Computed values

Q: What does r²SCAN give for monoclinic Y2IrO6 (yttrium iridium oxide) (P21/c)?
A: The ρ is 6.60 g cm⁻³, the energy relative to competing phases is 38 meV atom⁻¹ and the atomization energy per atom is 6.07 eV per atom.